Q: What does vdW-DF3-opt1 give for Hf4Zr2CO2 (space group C2/m)?
A: The volume is 15 Å³/atom.